Simulation summary

r2SCAN on r2SCAN+rVV10 geometries run on dried amorphous SiO2 substrate with exposed, strained silicon sites and 1.4 × 10¹⁴ free OH groups per cm², C atom (bonded to H and 2 N; C-N 1.33 Å) of intact adsorbed 1,2,4-triazole, adsorbed at an areal density of 0.69/nm² (remark: one small patch, and a learned potential made the glass; the surface is metastable, as it has a lower form) finished: ground-state q_Bader(C) = 1.12 e
r2SCAN on r2SCAN+rVV10 geometries run on adsorbate-free Ru(0001), C atom (bonded to H, 2 C and Ru; one of 5 alike) of intact adsorbed (benzene)(1,3-cyclohexadiene)ruthenium, adsorbed at an areal density of 0.99/nm² (remark: partly dissociated, with a bond stretched by over 18%; at best metastable, as a reacted form is lower) finished: ground-state q_Bader(C) = -0.07 e, Bader charge on C in the core-hole state, including the charge of the hole = -1.10 e, Bader electrons gained by the adsorbate upon core-hole creation (overestimates the charge transfer) = 0.86, highest minus lowest initial-state C 1s core-level shift (CLS) among like atoms = 0.53 eV